{"compound": "MnMgSe2", "space_group": "R-3m, #166", "method": "DFT-r2SCAN", "shear modulus [GPa]": 42, "Young's modulus [GPa]": 105}
{"compound": "Al2Zn3S6", "space_group": "Cm, #8", "method": "r2SCAN with the gap of HSE06, with independent particles", "highest principal refractive index at 1550 nm": 2.23}